Formula; Space group; Functional; Remark; Density of states N(E) averaged over approximately E_F ± 0.2 eV [states/eV per atom]
MnP-type NiSi; Pnma; DFT-PBEsol; doubtful; 0.240
Ti2NbN3; Immm, orthorhombic; DFT-PBE; -; 0.428